Calculated properties

| crystal | theory | remark | result |
|---|---|---|---|
| I4/mcm AgAuF4(112) on R-3m TlErS2(0001) | r2SCAN+rVV10 with HSE06 band edges | 4f levels left out | valence band lineup (AgAuF4 measured from TlErS2) -1.98 eV; conduction band lineup (AgAuF4 measured from TlErS2) -1.49 eV |
| AlN (0001)A (P6_3mc) on an InS (101) (Pnnm) substrate | r2SCAN+rVV10 with HSE06 band edges | - | valence band lineup (AlN measured from InS) -1.33 eV; conduction band lineup (AlN measured from InS) 2.43 eV |
| LiF (100) (Fm-3m) on a KYS2 (10-14) (R-3m) substrate | r2SCAN+rVV10 with HSE06 band edges | - | valence band lineup (LiF measured from KYS2) -4.64 eV; conduction band lineup (LiF measured from KYS2) 3.95 eV |
| Ba4As2O (001) (I4/mmm) on a Cu2ZnGeSe4 (001) (I-42m) substrate | r2SCAN+rVV10 with HSE06 band edges | - | valence band lineup (Ba4As2O measured from Cu2ZnGeSe4) 0.879 eV; conduction band lineup (Ba4As2O measured from Cu2ZnGeSe4) 1.22 eV |
| P-3m1 MgI2(0001) on P63mc CdS(11-20), fit 3 | r2SCAN+rVV10 with HSE06 band edges | - | valence band lineup (MgI2 measured from CdS) -0.132 eV; conduction band lineup (MgI2 measured from CdS) 1.82 eV |
| P-3m1 HfS2(0001) on P63/mmc CuScO2(10-10) | r2SCAN+rVV10 with HSE06 band edges | - | valence band lineup (HfS2 measured from CuScO2) -1.03 eV; conduction band lineup (HfS2 measured from CuScO2) -2.84 eV |
| MgF2 (101) (P4_2/mnm) on a TiO2 (101) (P4_2/mnm) substrate, fit 3 | r2SCAN+rVV10 with HSE06 band edges | - | valence band lineup (MgF2 measured from TiO2) -2.98 eV; conduction band lineup (MgF2 measured from TiO2) 3.27 eV |
| InGaSb2 (100) (P-4m2) [zincblende (110)] on a ZnSiAs2 (110) (I-42d) substrate | r2SCAN+rVV10 with HSE06 band edges | - | valence band lineup (InGaSb2 measured from ZnSiAs2) 0.193 eV; conduction band lineup (InGaSb2 measured from ZnSiAs2) -1.39 eV |